trigonal Ir3TeBr7 in P3m1 by HSE -> calculated minimum direct energy gap 2.30 eV
Bi2PtO2S2 in Immm by HSE -> net magnetic moment μ 0.00 Bohr magnetons per atom
orthorhombic CsMgAlSe3 in Cmcm by r2SCAN+rVV10 -> V/N 28.2 Å3/atom
triclinic LiCoBO3 in P-1 by r2SCAN+U -> net magnetic moment μ 0.00 Bohr magnetons per atom
ErYCl6 in P-3 by HSE (remark: 4f levels left out) -> calculated bandgap energy 5.10 eV
monoclinic RbHfOF3 in P21/m by r²SCAN -> ΔEf -3.59 eV/atom
orthorhombic sodium oxalate in Immm by PBE0 -> calculated bandgap energy 5.31 eV
tetragonal Ti2RhIrBi2 in P-4m2, compare: mixture by LDA -> V_LDA 19.55 Å3/atom, LDA formation energy -0.497 eV/atom
tetragonal TlSn2Br5 in I4/mcm by r2SCAN+rVV10 -> ΔEf -0.89 eV/atom
tetragonal NaLuTaReO8 in I-4 by r²SCAN -> ΔEf -2.65 eV/atom
trigonal potassium aluminum tungstate in P-3m1 by r²SCAN -> V/N 15.7 Å3/atom
tetragonal CsIBr in I4/mmm by r2SCAN+rVV10 -> V/N 47.0 Å3/atom
monoclinic Ti2NbSbTe5 in Cm by r2SCAN+D4 -> density 6.52 g/cc, E_compound − E_competing phases 104 meV/atom, N(EF) 0.49 per eV per atom
orthorhombic TlCdICl2 in Pnma by r²SCAN -> bulk modulus B0 22 GPa
monoclinic EuYTiO5 in P21/m by r²SCAN (remark: the magnetic order is undecided) -> net magnetic moment μ 0.75 Bohr magnetons per atom
cubic cadmium disulfate in Pa-3, no spin by r²SCAN -> density 3.02 g/cc, atomisation energy per atom 4.02 eV/atom
cubic Ti6InGaN2 in Fm-3m by r²SCAN -> V/N 14.2 Å3/atom
Y5Co4C8Cl2 in Amm2 by GGA-PBE -> ΔEf -0.64 eV/atom
orthorhombic Ba2CuAlS4 in Fddd by HSE -> V/N 24.8 Å3/atom
beta-Fe2O(PO4) in I41/amd by r2SCAN+U -> ΔEf -2.07 eV/atom
orthorhombic Ba2TaO3N in Cmcm by DD-r2SCANH with spin-orbit coupling -> difference between the lowest direct and fundamental band gaps (E_dir − Eg) in DD-r2SCANH 0.00 eV
triclinic BeH3BO4 in P1 by r2SCAN+rVV10 -> V/N 6.8 Å3/atom
orthorhombic KAgS in Fddd by r2SCAN+rVV10 -> bulk modulus B0 32 GPa
cubic Ba2NiUO6 in Fm-3m by HSE -> V/N 14.5 Å3/atom
Na3PO4 in I-42m by a learned potential, harmonic, on a structure that the potential relaxed and DFT didn't -> frequency of the softest zone-centre optic mode with a machine-learning interatomic potential (negative when imaginary) 136 cm⁻¹, MLIP highest zone-center phonon frequency without the non-analytical correction 1023 cm⁻¹, MLIP-predicted frequency of the softest cell-doubling mode (negative for an unstable mode) 25 cm⁻¹, MLIP minimum phonon frequency ω_min (negative if imaginary, otherwise 0) 0 cm⁻¹, maximum phonon frequency (machine-learning potential) 1106 cm⁻¹, first moment of the normalised phonon DOS from a machine-learned potential 404 cm⁻¹
cubic Sr3Ir4Sn4 in I-43m by GGA-PBE -> V/N 24.8 Å3/atom
monoclinic Li4Pd5O12 in C2/c by r²SCAN -> density 5.52 g/cc, E_compound − E_competing phases -9 meV/atom, atomisation energy per atom 3.95 eV/atom
tetragonal EuNiIr in P4122 by r²SCAN -> net magnetic moment μ 2.21 Bohr magnetons per atom
monoclinic Mg4H(BH4)7 in C2 by r²SCAN -> net magnetic moment μ 0.00 Bohr magnetons per atom
rhombohedral Cd2FeSbO6 in R3 by r2SCAN+U -> net magnetic moment μ 0.00 Bohr magnetons per atom
monoclinic FeTiO(PO4) in C2/c by r2SCAN+U -> largest local moment 3.51 μB, μ0M 0.00 T, energy of the lowest non-ferromagnetic order relative to the ferromagnetic state -1 meV per magnetic atom
orthorhombic CaBiUN2 in Cmcm by r2SCAN+rVV10 -> density 8.53 g/cc, atomisation energy per atom 5.30 eV/atom, N(EF) 0.21 per eV per atom